First-principles data

| Compound | System | Method | Remark | Result |
|---|---|---|---|---|
| gas-phase reaction Y(OtBu)3 + NH3 → Y(NH2)(OtBu)2 + tBuOH | - | ωB97M(2)//PBE0-D3(BJ) | not checked against measurements | reaction enthalpy change, ΔH_rxn (298 K) 84.2 kJ/mol |
| the gas-phase reaction HfCp(NMe2)3 → HfCpH(NMe2)2 + MeN=CH2 | - | r2SCAN-D4//PBE0-D3(BJ) | not checked against measurements | reaction enthalpy change, ΔH_rxn (298 K) 184.4 kJ/mol |
| gas-phase reaction BMe2(NEtMe) → BHMe2 + MeN=CHMe | - | ωB97M-V//PBE0-D3(BJ) in PySCF | not checked against measurements | reaction enthalpy change, ΔH_rxn (298 K) 208.2 kJ/mol |
| the gas-phase reaction AsH2(OiPr) → AsH + iPrOH | - | CCSD(T)//PBE0-D3(BJ) | not checked against measurements | reaction enthalpy change, ΔH_rxn (298 K) 127.6 kJ/mol |
| the gas-phase reaction SiCl3(OtBu) → SiCl3(OH) + Me2C=CH2 | - | ωB97M(2)//PBE0-D3(BJ) | not checked against measurements | reaction enthalpy change, ΔH_rxn (298 K) 68.9 kJ/mol |
| reaction of IrCl(CO)3 with Si2H6 to form Ir(SiH3)(CO)3 and SiH3Cl in the gas phase | - | PBE0-D3(BJ)//ωB97X-D3(BJ) | not checked against measurements | enthalpy change from reactants to products at 298 K -53.3 kJ/mol |
| gas-phase reaction AlMe2Et → AlHMe2 + C2H4 | - | ωB97M-V//PBE0-D3(BJ) | not checked against measurements | reaction enthalpy change, ΔH_rxn (298 K) 120.6 kJ/mol; free energy change ΔG for the reaction at 298 K, 1 bar 82 kJ/mol; free energy change ΔG for the reaction at 500 K, 1 bar 54 kJ/mol; free energy change ΔG for the reaction at 700 K, 1 bar 27 kJ/mol |
| gas-phase reaction Al(OiPr)3 + HF → AlF(OiPr)2 + iPrOH | - | PBE0-D3(BJ) | not checked against measurements | reaction enthalpy change, ΔH_rxn (298 K) -41.7 kJ/mol; entropy of reaction at 298 K and 1 bar 54 J/(mol K) |
| the gas-phase reaction Mo(NMe2)4 + HF → MoF(NMe2)3 + HNMe2 | - | ωB97M-V//PBE0-D3(BJ) | not checked against measurements | reaction enthalpy change, ΔH_rxn (298 K) -51.0 kJ/mol; free energy change ΔG for the reaction at 298 K, 1 bar -64 kJ/mol; free energy change ΔG for the reaction at 500 K, 1 bar -74 kJ/mol; free energy change ΔG for the reaction at 700 K, 1 bar -84 kJ/mol |
| the gas-phase protolysis ScBr3 + HI → ScBr2I + HBr | - | PW6B95-D3(BJ)//ωB97X-D3(BJ) | the same calculation in ωB97M-V missed its lab check on transition metals' reaction enthalpies | enthalpy change from reactants to products at 298 K 11.3 kJ/mol |
| gas-phase reaction SeEt2 + HF → SeEtF + C2H6 | - | ωB97M-V//PBE0-D3(BJ) | not checked against measurements | reaction enthalpy change, ΔH_rxn (298 K) 53.4 kJ/mol; free energy change ΔG for the reaction at 298 K, 1 bar 47 kJ/mol; free energy change ΔG for the reaction at 500 K, 1 bar 42 kJ/mol; free energy change ΔG for the reaction at 700 K, 1 bar 38 kJ/mol |
| gas-phase reaction Si(CH3)3(N(C(CH3)(NCH(CH3)2))(CH(CH3)2)) → Si(CH3)3(N(C(CH3)(N))(CH(CH3)2)) + CH3CHCH3 | - | PBE0-D3(BJ) | not checked against measurements | molar enthalpy of reaction at 298 K 302.6 kJ/mol; entropy of reaction at 298 K and 1 bar 214 J/(mol K) |
| gas-phase reaction Al(NEt2)3 + NH3 → Al(NH2)(NEt2)2 + HNEt2 | - | CCSD(T)//PBE0-D3(BJ) | not checked against measurements | reaction enthalpy change, ΔH_rxn (298 K) -2.6 kJ/mol |
| the gas-phase reaction Co(Me-amd)2 → CoH(Me-amd) + CH3NC(CH3)NCH2 | Me-amd: N,N'-dimethylacetamidinate | r2SCAN-D4//PBE0-D3(BJ) | not checked against measurements; a ground state's spin is unsure | molar enthalpy of reaction at 298 K 271.5 kJ/mol |
| gas-phase reaction Al(C2H5)2(EtCp) → Al(C2H5)2 + EtCp | - | ωB97M-V//PBE0-D3(BJ) | not checked against measurements | molar enthalpy of reaction at 298 K 345.7 kJ/mol |
| gas-phase oxidative addition of CH3OH to Ir(acac) to form IrH(CH3O)(acac) | acac: acetylacetonate | PW6B95-D3(BJ)//ωB97X-D3(BJ) | the same calculation in ωB97M-V missed its lab check on transition metals' reaction enthalpies | enthalpy change from reactants to products at 298 K -179.7 kJ/mol |
| the gas-phase reaction Ti(CH3)Cl3 → Ti(CH3)Cl2 + Cl | - | r2SCAN+rVV10//PBE0-D3(BJ) | not checked against measurements | molar enthalpy of reaction at 298 K 438.4 kJ/mol |
| gas-phase proton-transfer reaction SiCl(CH3)3 + HCOOH → Si(CH3)3(OCHO) + HCl | - | ωB97M-V//ωB97X-D3(BJ) | - | enthalpy change from reactants to products at 298 K 4.4 kJ/mol; reaction Gibbs free energy (T = 100 °C, p = 1 bar) 10.2 kJ/mol; reaction Gibbs free energy (T = 200 °C, p = 1 bar) 11.9 kJ/mol; reaction Gibbs free energy (T = 300 °C, p = 1 bar) 13.5 kJ/mol; reaction Gibbs free energy (T = 400 °C, p = 1 bar) 15.1 kJ/mol |
| gas-phase reaction WCp2H2 + HF → WCp2HF + H2 | - | r2SCAN-D4//PBE0-D3(BJ) | - | reaction enthalpy change, ΔH_rxn (298 K) -28.7 kJ/mol |
| gas-phase reaction MoOCl2 → MoOCl + Cl | - | ωB97M-V//PBE0-D3(BJ) | - | molar enthalpy of reaction at 298 K 429.5 kJ/mol |
| gas-phase reaction HfCpCl3 + cyclo[OSiH2OSiH2OSiH2OSiH2] → Hf(OSiH2OSiH2OSiH2OSiH2Cl)CpCl2 | second reactant: a molecular model of a siloxane ring of four Si; surface modeled: silica | PW6B95-D3(BJ)//ωB97X-D3(BJ) | not checked against measurements | enthalpy change from reactants to products at 298 K -6.2 kJ/mol |
| the gas-phase reaction Al(EtCp)(CH3)2 → Al(CH3)3 + cyclo[C(CH2)CHCHCHCH] | - | RPBE//PBE0-D3(BJ) | not checked against measurements | molar enthalpy of reaction at 298 K 90.0 kJ/mol |
| addition reaction RuO4 + NH3 → RuO3(NH2)(OH) in the gas phase | - | r2SCAN-D4//ωB97X-D3(BJ) | not checked against measurements; a species has a lower, rearranged form | enthalpy change from reactants to products at 298 K 89.2 kJ/mol |
| the gas-phase reaction BH2(NHtBu) → BH2(NH2) + Me2C=CH2 | - | r2SCAN-D4//PBE0-D3(BJ) | not checked against measurements | reaction enthalpy change, ΔH_rxn (298 K) 67.0 kJ/mol |